1. BaScO2F (P4/mmm, tetragonal): LDA (remark: doubtful: it includes the strain energy of another functional's geometry) formation energy -3.73 eV/atom
2. MgGa2Se4 (P-42m, tetragonal): PBEsol formation energy -0.74 eV/atom